First-principles data

Formula & Symmetry & System & Method & Remark & Result \\
\hline
diamond cubic Si & Fd-3m & Ta on Si's site, charge 0, spin 1/2, about D2d symmetry, nucleus: Si with 4 Si at 2.36 Å, 8.04 Å from the atom with the most spin, mean of 8 alike & PBEsol on HSE06 geometries & - & net spin within the atom's Voronoi cell 0.002 electrons \\
low-density a-InGaZnO4 (ρ = 5.53 g/cm³) & - & In atom (bonded to 5 O; 3.16 Å from the defect) at an O vacancy holding two H (charge +2; as one H on metal and a hydroxyl; the missing O was bonded to 3 In and 1 Ga; nearest metals Ga at 1.9 Å, In at 2.3 Å, In at 2.4 Å, In at 2.6 Å and In at 3.5 Å) & LAK on r2SCAN geometries & such values missed their lab check, which had only other elements; a learned potential made the glass; includes a lasting rearrangement of the glass & ¹¹⁵In quadrupole coupling C_Q (eQV_zz/h) 360 MHz \\
reaction of gaseous Ni(PF3)4 with 2 SiH2I2(g) to give solid NiSi2, 4 PF3(g) and 4 HI(g) & - & - & CCSD(T) with measured sublimation enthalpies and rev-vdW-DF2's formation energy of the solid & - & ΔH_r at 298 K 2.82 eV \\
HfO2 & Pca2_1, orthorhombic & H interstitial neighboring Mg at the Hf position (H_i–Mg_Hf), most favourable atomic arrangement for each defect charge & r²SCAN & the pair may not be bound; not checked against measurements & transition level (-/3-) above E_v 3.68 eV; pressure derivative of the (-1/-3) level position above the valence-band maximum 15 meV/GPa; pressure derivative of the (-1/-3) level depth below the conduction-band minimum -4 meV/GPa \\
gas-phase dissociative electron attachment e⁻ + AlMe2I → AlMe2 + I⁻ & - & - & PBE0-D3(BJ)//ωB97X-D3(BJ) & not checked against measurements & 0 K thermochemical threshold energy 0.74 eV \\
amorphous Ga-Zn oxide (Ga:Zn = 2:1) & - & Zn atom (bonded to 4 O; 3.32 Å from the defect) at an O vacancy holding one H (charge -1; as H on metal; the missing O was bonded to 3 Ga; nearest metals Ga at 1.8 Å, Ga at 2.4 Å, Ga at 2.5 Å, Ga at 2.6 Å and Zn at 3.0 Å) & r²SCAN & such values missed their lab check; a learned potential made the glass; metals trap two of the electrons, and in HSE06 such forms are almost never as stable as charge +1 & ⁶⁷Zn NMR quadrupolar coupling parameter C_Q 26.9 MHz; η_Q 0.25 \\
gaseous MoO2Cl2(py)⁻ & - & doublet, anion of: dichlorodioxo(pyridine)molybdenum & ωB97X-D3(BJ) & - & ZPVE 2.721 eV \\
gas-phase dissociation SeH(OiPr)⁻ → Se(OiPr) + H⁻ & - & - & ωB97M-V//ωB97X-D3(BJ) & not checked against measurements & fragmentation energy at 0 K 2.73 eV \\
gas-phase reaction BH2OCH(CH2N(CH3)2)(CH3) → CH3N(CH3)CH2CHCH2 + BH2OH & - & - & PBE0-D3(BJ) & not checked against measurements & reaction enthalpy at 298 K 124.7 kJ mol⁻¹; ΔS_reaction (T = 298 K, P = 1 bar) 205 J/(mol K) \\
Ru (0001), bare & - & reaction HfI4 → HfI3* + I* at a full inhibitor layer of butanal (bound by butanal → C4H7O* + ½ H2; 3.8 per nm²), A = 1.57 nm² per cell & rev-vdW-DF2//r2SCAN+rVV10 & not checked against measurements; the inhibitors move aside, over an unknown barrier; the top may be a constrained point on the way into the layer & E_TS − E(separated reactants) -0.26 eV; ΔE_TS, inhibited minus uninhibited surface, each at its best site 4.68 eV \\
AlZr & Cmcm, orthorhombic & no deviation from stoichiometry & RPBE + transition-state theory with r2SCAN vibrations & the same calculation in r2SCAN missed its lab check on diffusion in compounds; a lower path may exist & activation energy for net-transport (not tracer) diffusion of Al along the b axis at 300 °C 4.03 eV; lg D of Al parallel to b at 100 °C, mass-transport diffusivity rather than tracer diffusivity, D in cm² s⁻¹ -53.7; lg D of Al parallel to b at 300 °C, mass-transport diffusivity rather than tracer diffusivity, D in cm² s⁻¹ -34.7; lg D of Al parallel to b at 400 °C, mass-transport diffusivity rather than tracer diffusivity, D in cm² s⁻¹ -29.5 \\
amorphous mixed oxide of indium, gallium and zinc in the atomic proportions 2:1:3 & - & O atom (bonded to 1 In and 3 Zn; 3.35 Å from the defect) at interstitial H (charge +1; as a hydroxyl; nearest metals Zn at 2.3 Å, In at 2.3 Å, Zn at 2.4 Å, Ga at 2.7 Å and Zn at 3.0 Å) & HSE06 on r2SCAN geometries & such values missed their lab check; a learned potential made the glass & ¹⁷O quadrupole coupling constant (C_Q) -1.67 MHz \\
bond scission of adsorbed CH3CH2I that gives CH2CH2I* and H* on iridium (111) & - & - & r2SCAN+rVV10//rev-vdW-DF2 & not checked against measurements & energy of reaction with all species adsorbed separately -0.26 eV \\
Bi interstitial in carbon-doped oxide (SiCOH) with CH3:Si = 2:3 & - & q = 0, ensemble mean over amorphous models, lowest-energy site in each & r²SCAN & the glass is a bond-switching model & electrons lost by Bi according to Bader charge analysis 0.31 e; total spin magnetic moment 2 μB \\
amorphous Ga-Zn-O with Ga:Zn = 5:1 & - & Ga atom (bonded to 5 O; 3.81 Å from the defect) at an O vacancy holding one H (charge -1; as H on metal; the missing O was bonded to 2 Ga and 1 Zn; nearest metals Ga at 1.2 Å, Ga at 1.8 Å, Zn at 2.5 Å, Ga at 3.3 Å and Ga at 3.3 Å) & HSE06 on r2SCAN geometries & such values missed their lab check; a learned potential made the glass; metals trap two of the electrons, and in HSE06 such forms are almost never as stable as charge +1 & ⁷¹Ga quadrupole coupling constant (C_Q) -18.2 MHz \\
wurtzite GaN with Mg on 8.33% of the cation sites and Ge on 8.33% of the cation sites & - & stress-free, one quasi-random Ga40Mg4Ge4N48 cell, single domain & PBEsol & not checked against measurements & 33 component of the piezoelectric stress tensor e 0.79 C/m2; 31 component of the piezoelectric stress tensor e -0.43 C/m2; 15 component of the piezoelectric stress tensor e -0.30 C/m2; e31,eff of a substrate-clamped thin film -0.64 C/m2 \\